Computed values

HISS run on Ta₂Nb₅ intermetallic, film, in (0001) orientation,, about 13 Å thick ({111} on the underlying cubic axes) finished: calculated band gap = 0.00 eV
r²SCAN run on Fe₂RhAu intermetallic (I4/mmm, tetragonal) finished: calculated band gap = 0.00 eV
HSE06 run on C₂Hf₃N(10-10) slab (P-3m1, trigonal), 11.2 Å film finished: calculated band gap = 0.00 eV
HSE06 run on BC₃Sc₃, film, in (110) orientation,, about 12 Å thick (on the ordered crystal's own axes), with Hf for the outermost Sc finished: calculated band gap = 0.00 eV
HSE06 run on scandium indium selenide Sc₂InSe (R-3m, rhombohedral) finished: calculated band gap = 0.00 eV
optB88-vdW run on rubidium copper telluride RbCuTe₃ (C2/c, monoclinic), (001) surface plane, 11.5 Å film finished: calculated band gap = 0.00 eV
HSE06 run on rubidium palladium hydride Rb₂PdH₄ (I4/mmm, tetragonal), (100) surface plane, 9.0 Å film finished: calculated band gap = 3.69 eV
r2SCAN+SOC run on Pd₂Cu₂Sn intermetallic (C2/m, monoclinic), (100) surface plane, 12.6 Å film finished: calculated band gap = 0.00 eV
HSE06 run on V5Pt4Ni (P4/mmm), (101) surface, 10.5 Å film finished: calculated band gap = 0.00 eV
GGA-PBEsol run on CuIn intermetallic, film, in (10-10) orientation,, about 11 Å thick finished: calculated band gap = 0.00 eV
PBEsol+DMFT run on tantalum titanium oxide TaTi₂O₆ (P-31m, trigonal), (11-20) surface plane, 5.0 Å film finished: calculated band gap = 0.00 eV
HSE06 run on Cd₅PbSe₂Sn₄Te₈ (Amm2, orthorhombic) finished: calculated band gap = 0.00 eV
r2SCAN+D3(BJ)-ATM run on tin zirconium bromide SnZrBr₆ (R-3, rhombohedral), (11-20) surface plane, 10.2 Å film finished: calculated band gap = 2.30 eV
HSE06 run on rubidium aluminate(110) slab (I-42d, tetragonal), 11.9 Å film finished: calculated band gap = 4.36 eV
HSE06 run on titanium ruthenium silicide TiRu₅Si₄ (P4/mmm, tetragonal), (101) surface plane, 5.8 Å film finished: calculated band gap = 0.00 eV
GW (G₀W₀@r2SCAN) run on Al₂As₄In₃Sb (Cm, monoclinic) finished: calculated band gap = 1.05 eV
HSE06 run on CGe₂(110) slab (I4₁/amd, tetragonal), 14.7 Å film finished: calculated band gap = 0.00 eV
HSEsol run on Ga4N3As (Cm) finished: calculated band gap = 0.00 eV
GGA-PBEsol run on S₆SeTeY₈ (Immm, orthorhombic) finished: calculated band gap = 0.00 eV
HSE06 run on Au₃Ag₂In₄ intermetallic (P3m1, trigonal) finished: calculated band gap = 0.00 eV
HSE06 run on yttrium palladium silicide YPd₂Si₂, film, in (100) orientation,, about 8 Å thick, with Ni for the outermost Pd finished: calculated band gap = 0.00 eV
HSE12 run on SrCo₂Ga₅ intermetallic (Immm, orthorhombic), (100) surface plane, 7.9 Å film finished: calculated band gap = 0.00 eV
HSE06 run on FeIr₂ intermetallic (P-3m1, trigonal) finished: calculated band gap = 0.00 eV
HISS run on NaSnBr3 (Cmc21), sheet, 1 layer finished: calculated band gap = 3.31 eV